DFT results

DFT-HSE06 predicts that the (10-11) surface of Ti-V-W compound Ti<sub>2</sub>V<sub>4</sub>W<sub>3</sub> (P-3m1) (10.2 Å film) has a D(E) averaged from about 0.2 eV below to about 0.2 eV above E<sub>F</sub> of 0.448 states/eV per atom, a spin polarization near E<sub>F</sub> of -24.97 % and a maximum local spin moment of 2.376 μ_B. vdW-DF-C09 gives RhCo3Ni2 (P3m1) a D(E) averaged from about 0.2 eV below to about 0.2 eV above E<sub>F</sub> of 1.278 states/eV per atom, a spin polarization near E<sub>F</sub> of -36.65 % and a maximum local spin moment of 1.612 μ_B. DFT-r2SCAN gives a neutral Ge-on-Ni antisite in Pd<sub>3</sub>Ni<sub>3</sub>Ge<sub>2</sub>Si (P31m) (27-atom cell) an average outward displacement of the defect's nearest neighbors of 0.031 Å and a maximum displacement of a host atom from its unrelaxed position of 0.275 Å. DFT-r2SCAN predicts that Cd<sub>2</sub>OTe (I-42d) has a unit cell dimension a of 5.797 Å, a unit-cell parameter c of 11.33 Å, a ρ of 6.430 g/cm³, an average distance from each atom to its closest neighbor of 2.374 Å and a minimum nearest-neighbour distance of 2.218 Å. DFT-r2SCAN gives the Fe-Pt-Ni compound Fe<sub>2</sub>PtNi<sub>5</sub> (Cmmm) a D(E) averaged from about 0.4 eV below to about 0.4 eV above E<sub>F</sub> of 0.551 states/eV per atom, a spin polarization near E<sub>F</sub> of -52.30 % and a maximum local spin moment of 3.364 μ_B. DFT-r2SCAN predicts that Na substituting for K in KHClI (Pm) (1 in 8) has a calculated largest energy gap near the Fermi level of 4.498 eV and a calculated HOMO-LUMO gap of 4.498 eV. r2SCAN+rVV10 predicts that the (110) surface of Mg-Nb-Co compound MgNbCo<sub>2</sub> (Fm-3m) (6.3 Å film) has a surface formation energy of 2.39 J/m2. r2SCAN+D3(BJ) gives Ga<sub>4</sub>Al<sub>4</sub>Te<sub>3</sub>SeS<sub>4</sub> (P3m1) a mixing energy relative to GaAlTeS and GaAlSeS in the P3m1 structure of 1.558 meV atom⁻¹. DFT-r2SCAN predicts that the lanthanum indium germanide La<sub>4</sub>InGe (P2<sub>1</sub>/m) has a D(E) averaged from about 0.4 eV below to about 0.4 eV above E<sub>F</sub> of 1.030 states/eV per atom. DFT (LDA) gives a neutral P-on-S antisite in Y8As3PS3 (R-3m) (30-atom cell, from the pure elements) (remark: doubtful: it includes the strain energy of another functional's geometry) an energy of formation of 1.02 eV. DFT-r2SCAN predicts that Bi incorporated on the Si sublattice (site 1 of 2) in CsSiTe<sub>3</sub> (Cc) (1 in 8) has an energy of substitution of 1.03 eV. DFT-HSE06 gives the beryllium zinc magnesium sulfide BeZnMg<sub>6</sub>S<sub>8</sub> (Amm2) (remark: doubtful) a hole effective mass (harmonic mean over directions) of 0.631 m_0.